Computed values

With PBEsol, we obtain for La2FeMoCu2Al10 [C2] an energy of formation of -0.3 eV/atom.

Calculations on Ba4GeBr4 [C2/m] with rev-vdW-DF2 (remark: doubtful: it includes the strain energy of another functional's geometry) yield an energy of formation of -1.8 eV/atom.

Calculations on Ga2AsBi [I-42d] with MS0 yield an energy of formation of -0.1 eV/atom.

With PET-OMat-S (machine-learned potential), we obtain for WV2 [Fd-3m] an energy of formation of 0.0 eV/atom.

With HSE06, we obtain for Ni2YCaAs2 [P-3m1] an energy of formation of -1.1 eV/atom.

Calculations on ordered SrNiSn0.5Si1.25Ge0.25 [Cm] with HSE06 (remark: doubtful: it includes the strain energy of another functional's geometry) yield an energy of formation of -0.5 eV/atom.

Calculations on HfTiPd [Pnma] with r²SCAN+rVV10 yield an energy of formation of -0.4 eV/atom.

With HSE06, we obtain for RuSn4 [Ccce] (remark: doubtful: it includes the strain energy of another functional's geometry) an energy of formation of -0.1 eV/atom.

Calculations on ZnLaSi [I-4m2] with LDA (remark: doubtful: it includes the strain energy of another functional's geometry) yield an energy of formation of -0.6 eV/atom.

With LDA, we obtain for scandium orthoniobate [I41/a] (remark: doubtful: it includes the strain energy of another functional's geometry) an energy of formation of -3.5 eV/atom.

Calculations on Sn8AuAg [P2/c] with r2SCAN yield an energy of formation of 0.1 eV/atom.

Calculations on Al5Cu2RuAgNi [Cm] with PET-OMat-S (machine-learned potential) yield an energy of formation of -0.3 eV/atom.

With PBEsol, we obtain for HgPb2O2Cl2 [C2/m] an energy of formation of -1.0 eV/atom.

With PET-MAD-S 1.6+D3(BJ) (machine-learned potential), we obtain for a 2D form of ordered Sn0.8Ge0.2S0.8Se1.2 [Cm] (1 layer thick) an energy of formation of -0.4 eV/atom.

With PBEsol, we obtain for Cu2NiSr [R-3m] an energy of formation of 0.0 eV/atom.

With PBEsol, we obtain for dibarium silicate [P21/m] an energy of formation of -3.0 eV/atom. Experimentally, Ba2SiO4 (Pnma) has a formation enthalpy of -2287.8 kJ/mol (298 K).

With HSE06, we obtain for RuFeIrSi [F-43m] (remark: doubtful: it includes the strain energy of another functional's geometry) an energy of formation of -0.7 eV/atom.

With PET-OMat-S (machine-learned potential), we obtain for GaIn3Ti2Ca [Fmm2] an energy of formation of -0.3 eV/atom.

With MS-B86bl, we obtain for In4GaB3Sb8 [P3m1] (remark: doubtful: the cell isn't fully relaxed) an energy of formation of 0.3 eV/atom.

Calculations on Al4GaLa2Si [Amm2] with optB88-vdW (remark: doubtful: it includes the strain energy of another functional's geometry) yield an energy of formation of -0.5 eV/atom.

With r²SCAN+D3(BJ)-ATM+SOC, we obtain for ordered InAs0.4Sb0.6 [Imm2] (remark: doubtful: it includes the strain energy of another functional's geometry) an energy of formation of -0.3 eV/atom.

With r2SCAN, we obtain for Pd2Fe5MnTi8 [I4/mmm] (remark: doubtful: it includes the strain energy of another functional's geometry) an energy of formation of -0.3 eV/atom.

Calculations on Sb2ScBiSe3Te3 [Pm] with rev-vdW-DF2 yield an energy of formation of -0.6 eV/atom.

With PBEsol, we obtain for Ti8C2N3 [C2/m] an energy of formation of -1.3 eV/atom.

Calculations on VTaN [Cm] with MS2 (remark: doubtful: it includes the strain energy of another functional's geometry) yield an energy of formation of -0.9 eV/atom.

With PBEsol+D3, we obtain for HgK2Te2 [C2/m] (remark: doubtful: it includes the strain energy of another functional's geometry) an energy of formation of -0.6 eV/atom.

With LDA, we obtain for Au2CsAs [Cmcm] (remark: doubtful: it includes the strain energy of another functional's geometry) an energy of formation of -0.2 eV/atom.

Calculations on Rb2H2Te [C2/c] with HSE06 yield an energy of formation of -0.7 eV/atom.

Calculations on CoPtGe4 [R-3m] with HSE06 (remark: doubtful: it includes the strain energy of another functional's geometry) yield an energy of formation of -0.2 eV/atom.

Calculations on WMgSe4 [P2/c] with HSE06 (remark: doubtful: it includes the strain energy of another functional's geometry) yield an energy of formation of -0.5 eV/atom.

Calculations on Sn4Au [I41/a] with r2SCAN yield an energy of formation of 0.1 eV/atom. In experiments on Sn4Au (phase not stated), the formation enthalpy is -9.25 kcal/mol, or -0.0802 eV/atom (298.15 K).

With HSE06, we obtain for Pb2CaO2Cl2 [C2/m] (remark: doubtful: it includes the strain energy of another functional's geometry) an energy of formation of -1.8 eV/atom.